With PBEsol, we obtain for B3N2P (I-4m2, tetragonal) (+0.75% biaxial strain in the (110) plane) a lowest optical phonon frequency at Γ (imaginary shown as negative) of 348.2 cm⁻¹.
With r2SCAN, we obtain for SrNiAuZn (R3m, rhombohedral) (on the lattice of SrNiCuZn) a lowest optical phonon frequency at Γ (imaginary shown as negative) of 89.46 cm⁻¹.
With PET-OMat-S (machine-learned potential), we obtain for MgHf2Au3 (P4/mmm) (at 10 GPa) a lowest optical phonon frequency at Γ (imaginary shown as negative) of 59.04 cm⁻¹.
Calculations on Hf2TiSe3Te3 (P3m1, trigonal) with r²SCAN+D3(BJ) yield a lowest optical phonon frequency at Γ (imaginary shown as negative) of 17.71 cm⁻¹.
Calculations on silicon carbide (SiC) (Cmmm, orthorhombic) (at 3 GPa) with rev-vdW-DF2 yield a lowest optical phonon frequency at Γ (imaginary shown as negative) of 238.1 cm⁻¹.
Calculations on Sn2Ge5Si (P3m1, trigonal) with PBEsol yield a lowest optical phonon frequency at Γ (imaginary shown as negative) of 39.74 cm⁻¹.
Calculations on BeZnSe2 (R-3m, rhombohedral) with r2SCAN yield a lowest optical phonon frequency at Γ (imaginary shown as negative) of -133.2 cm⁻¹.
With r2SCAN, we obtain for K4NiSb2S8 (P-1, triclinic) a lowest optical phonon frequency at Γ (imaginary shown as negative) of 37.30 cm⁻¹.